Computed values

Within MVS, a Sc dopant on a Ti site in Ti2Co3Ni (R-3m, rhombohedral) (on 1 of 8 sublattice sites) (remark: doubtful: the cells may be in different spin or electronic states, so their differences needn't come from the stated change) is found to have a near-Fermi-level density of states (DOS, window half-width ≈ 0.4 eV) of 1.078 states/eV per atom.
Within HSE12s, P substituting for C (site 4 of 4) in Ta4V3C7 (R-3m) (14.3% P) is found to have a near-Fermi-level density of states (DOS, window half-width ≈ 0.4 eV) of 0.376 states/eV per atom.
Within hybrid DFT (HSE06), MnCo2Sn (P4/mmm) is found to have a near-Fermi-level density of states (DOS, window half-width ≈ 0.4 eV) of 0.394 states/eV per atom, a spin polarization P close to the Fermi level of -31.04 % and a highest spin moment of any atom of 3.861 Bohr magnetons. Experimentally, MnCo2Sn (L2_1, Fm-3m) has an ordered moment of 4 μB (for Mn).
Within r²SCAN+rVV10, WAl5 (P6_322, hexagonal) is found to have a near-Fermi-level density of states (DOS, window half-width ≈ 0.4 eV) of 0.163 states/eV per atom.
A neutral Pd-on-Sb antisite (site 2 of 3) in Sr2CaPd3Sb4 (P-4m2) (30-atom cell) was studied in SOGGA11, where its near-Fermi-level density of states (DOS, window half-width ≈ 0.4 eV) equals 0.447 states/eV per atom.
A neutral Zr monovacancy (8-fold site) in Zr10Ga3Sb3 (P-62m, hexagonal) (simulation box of 32 atoms) was studied in LAK, where its near-Fermi-level density of states (DOS, window half-width ≈ 0.4 eV) equals 0.582 states/eV per atom.
A La dopant on a Ta site (site 2 of 2) in 4Hb-TaSe2 (P6_3/mmc, hexagonal) (on 1 of 12 sublattice sites) was studied in r²SCAN+D3(BJ), where its near-Fermi-level density of states (DOS, window half-width ≈ 0.4 eV) equals 0.539 states/eV per atom.
Within TM, a Ti dopant on a Co site in L12-ordered CoPt3 (Ti doping level: 25%) is found to have a near-Fermi-level density of states (DOS, window half-width ≈ 0.4 eV) of 0.853 states/eV per atom, a spin polarization P close to the Fermi level of -13.43 %, a total spin magnetic moment of the cell of 8.396 Bohr magnetons and a highest spin moment of any atom of 2.151 Bohr magnetons.
Within HSE06+D3(BJ), a Pb dopant on a Sn site (next to 3 S and 3 Se) in NbSn4S8Se2 (P-3m1, trigonal) (on 1 of 16 sublattice sites) is found to have a near-Fermi-level density of states (DOS, window half-width ≈ 0.4 eV) of 0.142 states/eV per atom.
Within r²SCAN+SOC, La3Rh2In3 (P-1) is found to have a near-Fermi-level density of states (DOS, window half-width ≈ 0.4 eV) of 0.514 states/eV per atom.
A Ge dopant on a Si site (site 3 of 3) in Ca2PtPd3Si4 (C222, orthorhombic) (on 1 of 12 sublattice sites) was studied in DFT (r2SCAN), where its near-Fermi-level density of states (DOS, window half-width ≈ 0.4 eV) equals 0.408 states/eV per atom.
Within GAM, a Cd dopant on an Al site in Sc2Pd3Al (P-3m1, trigonal) (on 1 of 8 sublattice sites) is found to have a near-Fermi-level density of states (DOS, window half-width ≈ 0.4 eV) of 0.651 states/eV per atom.
Within DFT (r2SCAN), a neutral Mg vacancy (site 3 of 3) in SrMg5Y4 (P4/mmm) (40-atom cell) is found to have a near-Fermi-level density of states (DOS, window half-width ≈ 0.4 eV) of 0.986 states/eV per atom.
Within r²SCAN+D3(BJ), a neutral Nb vacancy (site 1 of 6) in Nb6WC2N5 (P1) (28-atom cell) is found to have a near-Fermi-level density of states (DOS, window half-width ≈ 0.4 eV) of 0.283 states/eV per atom.
A neutral Mn monovacancy in Nb2Mn3Ge (R-3m, rhombohedral) (simulation box of 24 atoms) was studied in mBEEF, where its near-Fermi-level density of states (DOS, window half-width ≈ 0.4 eV) equals 0.912 states/eV per atom, its spin polarization P close to the Fermi level equals -7.99 % and its highest spin moment of any atom equals 2.834 Bohr magnetons.
Within DFT (r2SCAN), W substituting for Si in A15 Mo3Si (Pm-3n) (1 in 8) is found to have a near-Fermi-level density of states (DOS, window half-width ≈ 0.4 eV) of 0.554 states/eV per atom.
Within r²SCAN+SOC, a Cd dopant on an Ag site in Pt3Ag (I4/mmm, tetragonal) (on 1 of 8 sublattice sites) is found to have a near-Fermi-level density of states (DOS, window half-width ≈ 0.4 eV) of 0.960 states/eV per atom.
Within DFT (r2SCAN), a neutral N monovacancy (site 2 of 4) in Zr5Ti3N8 (Cmm2, orthorhombic) (simulation box of 32 atoms) is found to have a near-Fermi-level density of states (DOS, window half-width ≈ 0.4 eV) of 0.377 states/eV per atom.
Within LDA (VWN), a Sb dopant on a Sn site (site 3 of 3) in Sn5Te7 (P-3m1, trigonal) (Sb doping level: 20%) is found to have a near-Fermi-level density of states (DOS, window half-width ≈ 0.4 eV) of 0.534 states/eV per atom.
Within r²SCAN+SOC, a neutral Ti vacancy (14-fold site) in Ti4GaC2 (Cmcm) (42-atom cell) is found to have a near-Fermi-level density of states (DOS, window half-width ≈ 0.4 eV) of 0.504 states/eV per atom.
A Zn dopant on a Ti site in 1T-TiTe2 (P-3m1, trigonal) (on 1 of 9 sublattice sites) was studied in optB88-vdW, where its near-Fermi-level density of states (DOS, window half-width ≈ 0.4 eV) equals 0.532 states/eV per atom.
Within DFT (r2SCAN), MnFeAl4 (P4/mmm, tetragonal) is found to have a near-Fermi-level density of states (DOS, window half-width ≈ 0.4 eV) of 0.348 states/eV per atom, a spin polarization P close to the Fermi level of -28.76 % and a highest spin moment of any atom of 2.566 Bohr magnetons.
Within hybrid DFT (HSE06), a Cd dopant on an In site (next to 1 Ag, 6 In and 4 Ni) in Ni5AgIn9 (P31m, trigonal) (Cd doping level: 5.56%) is found to have a near-Fermi-level density of states (DOS, window half-width ≈ 0.4 eV) of 0.252 states/eV per atom.
Within DFT (r2SCAN), CaNiGe (P4/nmm, tetragonal) is found to have a near-Fermi-level density of states (DOS, window half-width ≈ 0.4 eV) of 0.713 states/eV per atom.
Fe substituting for Nb (4-fold site) in Ba2Nb5O9 (P4/mmm) (1 in 10) was studied in DFT-PBEsol, where its near-Fermi-level density of states (DOS, window half-width ≈ 0.4 eV) equals 0.250 states/eV per atom, its spin polarization P close to the Fermi level equals -7.43 %, its total spin magnetic moment of the cell equals 2.29 Bohr magnetons and its highest spin moment of any atom equals 2.349 Bohr magnetons.
Within hybrid DFT (HSE06), a Zr dopant on a Sc site (next to 10 Al and 3 Cu) in Sc2PdCuAl4 (Amm2, orthorhombic) (on 1 of 8 sublattice sites) is found to have a near-Fermi-level density of states (DOS, window half-width ≈ 0.4 eV) of 0.261 states/eV per atom.
Within DFT (r2SCAN), a neutral interstitial C atom in ScPd5Te (P4/mmm, tetragonal) (simulation box of 28 atoms) is found to have a near-Fermi-level density of states (DOS, window half-width ≈ 0.4 eV) of 0.425 states/eV per atom.
Neutral antisite Ag on the Zn sublattice (next to 4 Ag, 4 Rh and 6 Zn) in Rh2AgZn3 (P4/mmm, tetragonal) (simulation box of 24 atoms) was studied in hybrid DFT (HSE06), where its near-Fermi-level density of states (DOS, window half-width ≈ 0.4 eV) equals 0.229 states/eV per atom.
Within hybrid DFT (HSE06), TiCu2Al4 (R3m, rhombohedral) is found to have a near-Fermi-level density of states (DOS, window half-width ≈ 0.4 eV) of 0.385 states/eV per atom.
Cu3Au-type HfRh3 was studied in DFT-PBEsol, where its near-Fermi-level density of states (DOS, window half-width ≈ 0.4 eV) equals 0.923 states/eV per atom.
Within hybrid DFT (HSE06), Sn2CdTe3 (Fmmm, orthorhombic) is found to have a near-Fermi-level density of states (DOS, window half-width ≈ 0.4 eV) of 0.145 states/eV per atom.
Within r²SCAN+D3(BJ)-ATM, Y4Zn3Sn (R-3m, rhombohedral) is found to have a near-Fermi-level density of states (DOS, window half-width ≈ 0.4 eV) of 0.595 states/eV per atom.